Simulation summary

Compound  Symmetry  Case  Theory  E(ε) − E(0) [meV atom⁻¹]  Uniaxial stress (tension positive) [GPa]
Na3AuTe2  I4_132, no. 214  +3.6% strain along the [111] axis, no transverse cell relaxation  r2SCAN  3.175  1.005